compound & space group & case & functional & result \\
\hline
N2 Sr1 Ti1 & P2$_{1}$/c & - & r2SCAN & volumetric mass density 4.23 g/cm³; cohesive energy E$_{c}$ 5.45 eV per atom \\
Co2Be & I4/mcm & double counting: fixed, bands: pbesol, kelvin: 600 & PBEsol+DMFT at 600 K with a fixed double counting, paramagnetic & paramagnetic DMFT band gap 0.0 eV; DMFT mass enhancement 1.95; electronic specific heat coefficient γ per formula unit from dynamical mean-field theory 50.5 mJ/(mol K²); largest PM-state long-lived site magnetic moment along one axis calculated with DMFT 0.60 μ_B; largest single-axis instantaneous local moment from dynamical mean-field theory 1.48 μ_B \\